- Cd3 Pb1 S1 Se3 (space group Pmm2), tin incorporated on the lead sublattice (Sn_Pb), 1/4 substitution: HSE (remark: doubtful: it includes the strain energy of another functional's geometry) energy of substitution 0.53 eV
- C4 Mo1 Ti2 V1 (space group R3m), aluminum incorporated on the titanium sublattice (Al_Ti) (site 1 of 2), 1/8 substitution: HSE (remark: doubtful: the cells may differ in a second way, such as a distortion that only some of them made, so their differences needn't come from the stated change) energy of substitution 2.65 eV
- Ba2 Nb1 O6 Tl1 (space group I4/m), mercury incorporated on the thallium sublattice (Hg_Tl), 1/4 substitution: MACE-MPA-0 (machine-learned potential) energy of substitution 1.28 eV
- S7 Sn3 Te1 Ti1 (space group P3m1), chlorine incorporated on the sulfur sublattice (Cl_S) (site 2 of 7), 1/21 substitution: r2SCAN+D3(BJ) energy of substitution -0.10 eV
- Ag1 Sn5 (space group Fmmm), indium incorporated on the silver sublattice (In_Ag), 1/4 substitution: GGA-PBEsol energy of substitution 0.25 eV
- Ba1 Pb1 Zn1 (space group P63/mmc), cadmium incorporated on the zinc sublattice (Cd_Zn), 1/8 substitution: PET-OMat-S (machine-learned potential) energy of substitution -0.05 eV
- Na2 O2 Sr1 (space group P-3m1), barium incorporated on the strontium sublattice (Ba_Sr), 1/6 substitution: PET-OMat-S (machine-learned potential) energy of substitution 0.58 eV
- Al5 Ba5 P1 (space group P-6m2), strontium incorporated on the barium sublattice (Sr_Ba) (9-fold site), 1/15 substitution: r2SCAN+SOC energy of substitution 0.21 eV
- Ba2MgSbO6 (space group Fm-3m), Bi substituting for Sb, 1 in 4: r²SCAN (remark: doubtful) energy of substitution 2.96 eV
- Bi1 F1 O2 Pb1 (space group P21/m), lithium incorporated on the lead sublattice (Li_Pb), 1/6 substitution: r²SCAN (remark: doubtful: it includes the strain energy of another functional's geometry) energy of substitution 0.23 eV
- F5 K1 Rb4 (space group I4/m), cesium incorporated on the rubidium sublattice (Cs_Rb), 1/12 substitution: HSE (remark: doubtful: it includes the strain energy of another functional's geometry) energy of substitution 0.14 eV
- Al3 Ca2 Mg1 Pt4 (space group P-4m2), silver incorporated on the magnesium sublattice (Ag_Mg), 1/4 substitution: r²SCAN energy of substitution 1.04 eV
- S1 Sc2 (space group P63mc), chlorine incorporated on the sulfur sublattice (Cl_S), 1/8 substitution: GGA-PBEsol energy of substitution 1.32 eV
- Al2 C1 N1 O1 Sc1 (space group R-3m), arsenic incorporated on the oxygen sublattice (As_O), 1/8 substitution: GGA-PBEsol energy of substitution 7.96 eV
- SrTi4O8 (space group R-3m), La substituting for Sr, 1 in 4: HSE energy of substitution -0.58 eV
- Ag1 Au1 O4 Sr2 (space group C2/m), calcium incorporated on the strontium sublattice (Ca_Sr), 1/6 substitution: vdW-DF3-opt2 (remark: doubtful: it includes the strain energy of another functional's geometry) energy of substitution -0.15 eV